Calculated properties

We ran r2SCAN+SOC on HfTa2Cr8Al (space group P3m1, No. 156) and found that its density of states within about 0.4 eV of the Fermi level is 0.716 states/eV per atom. When Cu on the Zn site (CuZn) (10-fold site) in LaNi4Zn8 (space group C2/m, No. 12) (1 in 16) is calculated with PBEsol, the density of states within about 0.4 eV of the Fermi level is 0.547 states/eV per atom. When a neutral Lu monovacancy (VLu) in LuRhSn (space group P31m, No. 157) (27-atom cell) is calculated with PBEsol, the density of states within about 0.4 eV of the Fermi level is 0.577 states/eV per atom. We ran PBEsol on Ba2Ga3Al4Ge (space group P-4m2) and found that its density of states within about 0.4 eV of the Fermi level is 0.268 states/eV per atom.